Na2IrO4 (space group C2/m), (001) surface, 10.4 Å film by vdW-DF-cx => work function 4.24 eV